Simulation summary

compound	case	functional	remark	differential adsorption reaction energy per molecule, 0 → 0.7 molecules/nm² (negative = exothermic) [eV]
W (110), bare	inhibitor layer of (tert-butyl)(dimethylamino)dimethylsilane (bound by SiMe2(tBu)(NMe2) → SiC8H20N* + ½ H2), simulation cell cross-section 1.48 nm²	r2SCAN+rVV10	this method missed its lab check on layers' densities and losses; its electronic state is in doubt	-1.59